Calculated properties

According to transition-state theory on RPBE//r²SCAN+rVV10, the reaction SiCl4(g) + H* → SiCl3* + HCl(g) (exchange with a surface group; the two bonds swap partners) at a surface Ge atom on H-covered Ge(111) (1.25 nm² cell) (remark: not checked against measurements) has a log10 of the gas-surface reaction rate in s⁻¹ per free site at a reactant gas pressure of 1 Torr and 300 °C of -22.1, a log10 of the gas-surface reaction rate in s⁻¹ per free site at a reactant gas pressure of 1 Torr and 400 °C of -18.4 and a log10 of the gas-surface reaction rate in s⁻¹ per free site at a reactant gas pressure of 1 Torr and 500 °C of -15.6. At the transition-state theory on HSE06-D3(BJ)//r²SCAN+rVV10 level, the etch step (*Si)(*SiH)2SiF + HF(g) → (*SiH)2SiF2 + *SiH (HF breaking the Si-Si back bond) on H/Si(110) at a coverage of one H on every top-layer Si atom (in-plane cell area of 1.25 nm²) (remark: r2SCAN+rVV10 missed its lab check on barriers) shows a log₁₀[r(1 Torr, 25 °C)/s⁻¹] for reaction from the gas phase (r per free site) of -23.5, a log₁₀[r(1 Torr, 250 °C)/s⁻¹] for reaction from the gas phase (r per free site) of -12.0, a log₁₀[r(1 Torr, 600 °C)/s⁻¹] for reaction from the gas phase (r per free site) of -5.8, a log10 k (k in s⁻¹, reaction from the adsorbed state, 25 °C) of -18.4 and a log10 k (k in s⁻¹, reaction from the adsorbed state, 250 °C) of -5.3. According to transition-state theory on r²SCAN+rVV10, the reaction OH* + EtSH → SEt* + H2O (surface group's replacement) on OH-covered a-SiO2 with 4.1 OH nm⁻² (surface supercell of 1.45 nm²) (remark: not checked against measurements; one patch of a glass that a learned potential made) has a log10 of the gas-surface reaction rate in s⁻¹ per free site at a reactant gas pressure of 1 Torr and 100 °C of -14.0, a log10 of the gas-surface reaction rate in s⁻¹ per free site at a reactant gas pressure of 1 Torr and 200 °C of -11.0, a log10 of the gas-surface reaction rate in s⁻¹ per free site at a reactant gas pressure of 1 Torr and 300 °C of -9.0, a log10 of the gas-surface reaction rate in s⁻¹ per free site at a reactant gas pressure of 1 Torr and 400 °C of -7.6, a log10 of the surface reaction rate constant in s⁻¹, starting from the adsorbed state, at 100 °C of -11.7 and a log10 of the surface reaction rate constant in s⁻¹, starting from the adsorbed state, at 200 °C of -6.8. According to transition-state theory on ωB97M-V//r²SCAN+rVV10 with a CCSD(T) cluster correction, the reaction SiH3CH3(g) → SiH2CH3* + H* (dissociative adsorption; SiH2CH3 goes to the Ge atom and H to the Si atom) at the two atoms of one dimer (bare Si and bare Ge) on otherwise H-passivated Si(001)-2×1 surface (surface supercell of 2.36 nm²) (remark: r2SCAN+rVV10 missed its lab check on barriers) has a log10 of the gas-surface reaction rate in s⁻¹ per free site at a reactant gas pressure of 1 Torr and 400 °C of 1.9, a log10 of the gas-surface reaction rate in s⁻¹ per free site at a reactant gas pressure of 1 Torr and 600 °C of 1.9, a log10 of the gas-surface reaction rate in s⁻¹ per free site at a reactant gas pressure of 1 Torr and 800 °C of 1.9, a log10 of the gas-surface reaction rate in s⁻¹ per free site at a reactant gas pressure of 1 Torr and 1000 °C of 2.0, a log10 of the surface reaction rate constant in s⁻¹, starting from the adsorbed state, at 400 °C of 8.9 and a log10 of the surface reaction rate constant in s⁻¹, starting from the adsorbed state, at 600 °C of 9.6.